Calculated properties

## Ti2ZrS2Se4 (P3m1)
rev-vdW-DF2 results
near-Fermi-level density of states (DOS, window half-width ≈ 0.2 eV): 0.412 states/eV per atom

## ordered ZrCuGe0.5Si0.5Sb (P-4m2)
r2SCAN-L results
near-Fermi-level density of states (DOS, window half-width ≈ 0.2 eV): 0.205 states/eV per atom